Computed values

| Formula | Symmetry | System | Functional | Remark | Result |
|---|---|---|---|---|---|
| LuO3 | Cmcm, No. 63 | (001) biaxial strain, ε = -1% | optB88-vdW | - | density of electronic states g(E) within roughly 0.2 eV on either side of the Fermi level 1.071 states/eV per atom |
| NbRu2Al | Fm-3m | - | r²SCAN-L | - | density of electronic states g(E) within roughly 0.2 eV on either side of the Fermi level 0.058 states/eV per atom |
| CdAlF6 | R-3, No. 148 | - | r²SCAN+SOC | - | density of electronic states g(E) within roughly 0.2 eV on either side of the Fermi level 1.209 states/eV per atom |
| CsCl-type RuAl | - | -1.5% [111] uniaxial strain | HSE06 | - | density of electronic states g(E) within roughly 0.2 eV on either side of the Fermi level 0.621 states/eV per atom; average Fermi velocity 6.785 10⁵ m/s; strain-induced change in total energy 3.523 meV atom⁻¹; axial stress under uniaxial loading (tensile positive) -5.776 GPa |
| BaSr2Y | P4/mmm, No. 123 | - | PBEsol | - | density of electronic states g(E) within roughly 0.2 eV on either side of the Fermi level 1.369 states/eV per atom; average Fermi velocity 1.863 10⁵ m/s; G_Hill 8.68 GPa; Hill-averaged Young's modulus 21.88 GPa; stiffness matrix element C11 27.30 GPa; stiffness matrix element C12 8.39 GPa |
| ZnScSe2 | P4/mmm, No. 123 | - | LDA | - | density of electronic states g(E) within roughly 0.2 eV on either side of the Fermi level 0.404 states/eV per atom; average Fermi velocity 6.483 10⁵ m/s |
| In2Se | P-3m1, No. 164 | - | HSE06 | - | density of electronic states g(E) within roughly 0.2 eV on either side of the Fermi level 0.263 states/eV per atom; average Fermi velocity 8.917 10⁵ m/s |
| MoIr2Si2 | P-3m1, No. 164 | - | HSE06 | - | density of electronic states g(E) within roughly 0.2 eV on either side of the Fermi level 0.382 states/eV per atom; G_Hill 81.07 GPa; Hill-averaged Young's modulus 218.8 GPa; stiffness matrix element C11 390.8 GPa; stiffness matrix element C12 167.5 GPa; stiffness matrix element C13 208.2 GPa |
| Sc3Te | Cmcm, No. 63 | fixed Sc3Se cell | PBEsol | - | density of electronic states g(E) within roughly 0.2 eV on either side of the Fermi level 1.016 states/eV per atom |
| TlInS | Cmcm, No. 63 | (001) biaxial strain, ε = -1.6% | MVS | - | density of electronic states g(E) within roughly 0.2 eV on either side of the Fermi level 0.154 states/eV per atom |
| Hf2FeRh | P4/mmm, No. 123 | - | r2SCAN | - | density of electronic states g(E) within roughly 0.2 eV on either side of the Fermi level 0.509 states/eV per atom; average Fermi velocity 4.723 10⁵ m/s; spin polarization near the Fermi level 40.29 %; maximum local spin moment 1.527 μB |
| TaRh2Zn | P4/mmm, No. 123 | - | LDA (VWN) | - | density of electronic states g(E) within roughly 0.2 eV on either side of the Fermi level 0.775 states/eV per atom; average Fermi velocity 4.342 10⁵ m/s |
| PdNO2F6 | Cmmm, No. 65 | at 1.5 GPa | PBEsol+SOC | - | density of electronic states g(E) within roughly 0.2 eV on either side of the Fermi level 0.614 states/eV per atom; maximum local spin moment 0.332 μB; magnitude of the largest atomic orbital magnetic moment 0.082 μB |
| LaNiO2 | P4/mmm | - | WC | - | density of electronic states g(E) within roughly 0.2 eV on either side of the Fermi level 0.322 states/eV per atom; average Fermi velocity 4.873 10⁵ m/s; maximum local spin moment 0.078 μB; spin polarization near the Fermi level -16.51 % |
| Y2Ir2Ga | Immm, No. 71 | - | HSE06 | - | density of electronic states g(E) within roughly 0.2 eV on either side of the Fermi level 0.350 states/eV per atom |
| CuAl2-type CuIn2 | - | - | PBEsol | - | density of electronic states g(E) within roughly 0.2 eV on either side of the Fermi level 0.363 states/eV per atom |
| Hf3RuCN3 | Pm-3m, No. 221 | - | LDA | - | density of electronic states g(E) within roughly 0.2 eV on either side of the Fermi level 0.433 states/eV per atom |
| ordered Zr0.5Ti0.5SeTe | P3m1, No. 156 | - | vdW-DF2 | - | density of electronic states g(E) within roughly 0.2 eV on either side of the Fermi level 0.423 states/eV per atom |
| HfCu5Al4 | P4/mmm | - | r2SCAN | - | density of electronic states g(E) within roughly 0.2 eV on either side of the Fermi level 0.354 states/eV per atom |
| PdAuNiSn | P3m1, No. 156 | - | SCAN+rVV10 | - | density of electronic states g(E) within roughly 0.2 eV on either side of the Fermi level 0.469 states/eV per atom; average Fermi velocity 4.975 10⁵ m/s |
| BaAu4Sb | F-43m | - | PBEsol | - | density of electronic states g(E) within roughly 0.2 eV on either side of the Fermi level 0.314 states/eV per atom; G_Hill 19.08 GPa; Hill-averaged Young's modulus 53.78 GPa; stiffness matrix element C11 122.9 GPa; stiffness matrix element C12 86.37 GPa; stiffness matrix element C44 19.64 GPa |
| Sc3ZnC | P6_3/m, No. 176 | - | WC | - | density of electronic states g(E) within roughly 0.2 eV on either side of the Fermi level 0.755 states/eV per atom |
| W2TaAl | P4_2/mmc, No. 131 | - | HISS | doubtful | density of electronic states g(E) within roughly 0.2 eV on either side of the Fermi level 0.252 states/eV per atom |
| TiTaInC | P-6m2, No. 187 | - | HSE06 | - | density of electronic states g(E) within roughly 0.2 eV on either side of the Fermi level 0.260 states/eV per atom |